{"formula": "CH₃C(N)CH₂O adsorbed on the Cu(111) surface", "xc": "rev-vdW-DF2", "net QTAIM charge on the adsorbate [e]": -1.02, "work function change upon adsorption at one adsorbate per 0.9 nm² [eV]": -0.98, "upper end of the adsorbate's harmonic vibrational spectrum [1/cm]": 3037}
{"formula": "gaseous MoH2F2", "case": "name: difluorodihydridomolybdenum", "xc": "ωB97M-V//ωB97X-D3(BJ)", "remark": "not checked against measurements; a ground state's spin is unsure", "vertical ionisation energy (VIE) [eV]": 9.52, "IP_ad (cation rearranges during geometry optimization) [eV]": 8.88, "electron affinity (vertical) [eV]": 1.11, "EA (adiabatic) [eV]": 1.41, "vertical electron detachment energy of the anion [eV]": 2.22}
{"formula": "a-Al₂O₃ (7.2 OH/nm²)", "case": "reaction O-H* + MoO2Cl2 → O-MoO2Cl* + HCl at a full inhibitor layer of methanesulfonic acid (bound by MeSO3H + OH* → CH3SO3* + H2O; 3.6 per nm²), 1.11 nm² cell, gas at 10 Pa", "xc": "transition-state theory on HSE06-D3(BJ)//r2SCAN+rVV10", "remark": "not checked against measurements; one patch of a glass that a learned potential made; the slab has a lower form; with estimated vibrations", "lg(k/s⁻¹) for the reaction starting from the adsorbed state, 400 °C": -2.5}
{"formula": "reaction of Al(CH₃CH(CH₂)CH₃)3Cl* with Ti(CH₃)Cl₂* to form Al(CH₃CH(CH₂)CH₃)2Cl* and Ti(CH₃CH(CH₂)CH₃)(CH₃)Cl₂* on aluminum-terminated Al₃Ti(110)", "xc": "RPBE//rev-vdW-DF2", "remark": "this method puts whole depositions too far uphill", "energy change of the surface reaction, each species adsorbed on its own [eV]": -0.12}
{"formula": "NiCp2 adsorbed on bare W(110)", "case": "coverage 0.88 per nm², intact", "xc": "r2SCAN+rVV10", "remark": "partly dissociated, with a bond stretched by over 18%", "deformation energy of the surface [eV]": 0.59, "E_def(adsorbate) [eV]": 6.57, "interaction energy of the strained adsorbate and surface in the distortion/interaction analysis [eV]": -12.43, "nonlocal dispersion contribution to the adsorption energy [eV]": -1.21}
{"formula": "the asymmetric 50.1° grain boundary (2 -3 0)/(-2 8 -7) (Σ39) in fcc Rh", "xc": "r2SCAN", "ΔV/A [Å]": 0.33, "shortest rhodium-rhodium distance [Å]": 2.45}
{"formula": "O dangling bond (backed by one Si) near the interface of SiO2 on Si(111)", "case": "4.2 Å into the amorphous SiO2 from interface 1", "xc": "HSE06", "remark": "one site in one model; one charge is only metastable; the defect moves or rebonds away from this site; this method missed its lab check; includes rebonding", "mass-weighted distortion ΔQ (+1/-1) [amu^½ Å]": 8.5}
{"formula": "alpha-quartz SiO2", "sg": "P3221", "case": "interstitial Cr, in the lowest form on its migration path", "xc": "PBEsol", "remark": "a rival form or path lies close; the supercell may bias an open shell's anisotropy; not checked against measurements", "P_min (q = 0), lowest principal value of the elastic dipole tensor P_ij (P > 0 for expansion) [eV]": -1.0, "median of the three elastic dipole tensor eigenvalues for the defect with charge 0 (positive when the crystal tends to expand) [eV]": 1.5, "P_1 in the 0 charge state (elastic dipole principal values ordered P_1 ≥ P_2 ≥ P_3, positive for dilatation of the crystal) [eV]": 14.8}
{"formula": "wurtzite GaN alloyed with Sc at 25% of the cation sites", "case": "(0001) film at 0% biaxial strain, one quasi-random Ga36Sc12N48 cell, uniform polarization reversal through the layered hexagonal structure", "xc": "LDA", "remark": "not checked against measurements", "activation barrier for ferroelectric switching [meV per formula unit]": 376.6, "ΔE between final and initial polarization states, E_final − E_initial, with dopants kept on their original sites [meV per formula unit]": 2.0}
{"formula": "a-HfO₂/a-SiO₂ capacitor with TiN(001) top and bottom electrodes and an extra 1.7 O atoms per nm²", "case": "Ti atom (bonded to 1 O at 2.05 Å and 5 N at 2.06 to 2.15 Å; in the electrode's outer plane against the amorphous HfO2) in a stack", "xc": "r2SCAN ΔSCF", "remark": "atoms' shifts narrowly missed their lab check; one small model of the interface", "Ti 2p3/2 XPS peak position in binding energy (E_F = 0, calibrated to one measured peak) [eV]": 455.36, "ΔBE (Ti 2p, vs. electrode-interior mean) [eV]": 0.23}
{"formula": "monoclinic zirconium(IV) oxide", "case": "P atom occupying an O lattice site (P_{O}), on the 4e site with 3 Zr + 1 O neighbours at a mean 2.21 Å, in the growth that favours it most, with chemical potentials relative to the elements of -0.14 eV for P and -4.13 eV for O", "xc": "r2SCAN with HSE06 band edges", "remark": "not checked against measurements", "E_form at the VBM (q = +3) [eV]": -5.24, "E_form at the VBM (q = +2) [eV]": -2.07, "E_form at the VBM (q = +1) [eV]": 0.54, "E_form at the VBM (q = 0) [eV]": 4.12, "E_form at the VBM (q = -1) [eV]": 7.29, "formation energy for E_F in the middle of the band gap [eV]": 2.57}
{"formula": "clean Co(0001)", "case": "MoCl5 adsorbed on a full inhibitor layer of acetic acid (bound by AcOH → C2H3O2* + ½ H2; 6.8 per nm²), less one molecule per cell,, 1.47 nm² cell", "xc": "transition-state theory on rev-vdW-DF2//r2SCAN+rVV10", "remark": "not checked against measurements; it binds more strongly between the inhibitors; the adsorbed precursor is ionized, so this holds only at about one per cell; with estimated vibrations", "activation energy for molecular desorption from the Arrhenius equation at 400 °C [eV]": 1.33, "base-10 logarithm of the rate constant for desorption of the intact molecule in s⁻¹ at 250 °C": 4.0, "base-10 logarithm of the rate constant for desorption of the intact molecule in s⁻¹ at 400 °C": 6.9, "base-10 logarithm of the rate constant for desorption of the intact molecule in s⁻¹ at 550 °C": 8.7}